crystal & space group & functional & volume per atom [A^3/atom] \\
\hline
ZnSi$_{2}$O$_{5}$ & #67 & r2SCAN & 14.7 \\
Zr$_{2}$GeN$_{4}$ & #137 & r2SCAN & 12.5 \\